Crystal & Case & Functional & Remark & d$_{min}$(H_molecule–O_inhibitor) [Å] & Vertical distance of the precursor's Ru above the undisturbed layer's highest heavy atom [Å] & net Bader charge on the adsorbed molecule [e] \\
\hline
amorphous SiO$_{2}$ with 4.1×10¹⁴ OH/cm² & tricarbonyl(trimethylenemethane)ruthenium adsorbed on a full inhibitor layer of trimethoxy(propyl)silane (bound by Si(nPr)(OMe)3 + H* → SiC5H13O2* + CH4O; 2.8 per nm²), A = 1.45 nm² per cell & r²SCAN+rVV10 & one patch of a glass that a learned potential made; the slab has a lower form & 2.31 & 2.4 & -0.01 \\